First-principles data

| Crystal | Case | Functional | Remark | Hf 4f7/2 chemical shift referenced to the substrate's own Hf 4f7/2 line [eV] |
|---|---|---|---|---|
| (-111)-oriented monoclinic HfO2 after surface hydroxylation (2.3 × 10¹⁴ terminal and 2.3 × 10¹⁴ bridging OH groups/cm²) | Hf atom (in C2H6HfO2; bonded to 2 O, and to 3 O of the surface) of the adsorbed product of the step O-H* + O-Hf(OMe)3* → (O)2Hf(OMe)2* + MeOH (earlier: Hf(OMe)4 monomer binds at O-H and loses OMe as MeOH), coverage 0.76 per nm² | HSE06 ΔSCF on r2SCAN+rVV10 geometries | its lab check passed, but had no case like this; the product may have lower forms; less sure for a transition metal in a compound | -0.22 |